{"compound": "PAsTe3", "space_group": "#11", "method": "SCAN+rVV10", "V/N [Å3/atom]": 27.7}
{"compound": "SnGe3Se3Te", "space_group": "Amm2", "system": "+1% biaxial strain in the (100) plane", "method": "HSE06", "lattice parameter along the a axis [Å]": 4.084, "cell parameter along the b axis [Å]": 8.301, "c lattice constant [Å]": 11.98, "calculated density [g/cm3]": 5.734, "average nearest-neighbor distance [Å]": 2.687, "shortest Se–neighbor distance in the first coordination shell [Å]": 2.555}
{"compound": "indium niobate", "space_group": "#13", "system": "uniaxially strained by +0.5% along [010]", "method": "evGW@r2SCAN", "calculated direct gap Eg,dir [eV]": 5.539, "median photon energy hν for optical transitions [eV]": 9.594}
{"compound": "SrAuBi", "space_group": "R3m", "method": "HSE06", "remark": "doubtful: it includes the strain energy of another functional's geometry", "ΔHf [eV atom⁻¹]": -0.76}
{"compound": "chalcopyrite copper gallium sulfide", "method": "PBEsol", "lattice parameter along the a axis [Å]": 5.284, "c lattice constant [Å]": 10.48, "calculated density [g/cm3]": 4.480, "average nearest-neighbor distance [Å]": 2.276, "experiment": "a = 5.35, c = 10.46 Å (chalcopyrite, 298 K), density = 4.4 g/cm³ (gallite)"}
{"compound": "PbHgSe2", "space_group": "Amm2", "system": "at 1 GPa", "method": "r2SCAN+rVV10", "V/N [Å3/atom]": 25.6}
{"compound": "Cu2HgSnTe4", "space_group": "I-42m", "method": "PBE0", "calculated bandgap [eV]": 0.92}
{"compound": "CrMoNb2N4", "space_group": "#187", "method": "HSE06", "ΔHf [eV atom⁻¹]": -0.56}
{"compound": "Sr3MnFeO7", "space_group": "I4mm", "method": "PBEsol+DMFT", "calculated bandgap [eV]": 0.00}
{"compound": "TaMn5", "space_group": "#189", "method": "r2SCAN+rVV10", "V/N [Å3/atom]": 15.3}
{"compound": "AlSrGeH", "space_group": "#156", "system": "ε_biax = +1% in the (10-10) plane", "method": "SevenNet-0 (machine-learned potential)", "V/N [Å3/atom]": 20.1}
{"compound": "Ca2SrCuO4", "space_group": "Cmmm", "method": "SevenNet-l3i5 (machine-learned potential)", "lowest Γ-point phonon frequency excluding acoustic modes (imaginary reported as negative) [cm^-1]": -173.8}
{"compound": "Ni2CuAu9", "space_group": "#65", "method": "r2SCAN", "V/N [Å3/atom]": 15.8}
{"compound": "8H-silicon carbide", "space_group": "#186", "system": "+5.4% shear deformation between [11-20] and [1-100]", "method": "GW (G0W0@HSE06)", "strong optical absorption onset E_onset at 10 μm⁻¹ [eV]": 5.732, "R(589 nm) [%]": 18.90, "refractive index n (λ = 589 nm)": 2.538, "imaginary part of the refractive index at 589 nm": 0.000, "refractive index n (λ = 193 nm)": 3.691, "imaginary part of the refractive index at 193 nm": 0.505, "experiment": "unstrained SiC (wurtzite, P63mc): refractive index = 2.648 (at 589.5 nm)"}
{"compound": "selenium", "space_group": "#148", "system": "external pressure of 1.5 GPa", "method": "EV93", "effective mass of electrons [m_e]": 0.44}
{"compound": "Al2CuInO4", "space_group": "#187", "system": "uniaxially strained by -1.5% along [11-20]", "method": "r2SCAN", "elastic strain energy [meV per atom]": 2.476, "uniaxial stress σ (positive in tension) [GPa]": -4.734}